DFT results

Ir on W's site in free-standing monolayer 2H-WSe2 by r²SCAN+rVV10 (remark: a lower bound, as the guest's own compounds aren't counted; not checked against measurements) → formation energy of the neutral defect under W-rich conditions, with μ_Ir referenced to fcc Ir 3.27 eV, formation energy of the neutral defect under Se-rich conditions, with μ_Ir referenced to fcc Ir 1.64 eV
Ni substitutional at the Se site of freestanding single-layer 2H-MoSe<sub>2</sub> by HSE06 (remark: a hybrid suits the metal reservoir poorly; not checked against measurements) → formation energy when neutral (from fcc Ni and solid Se) 3.09 eV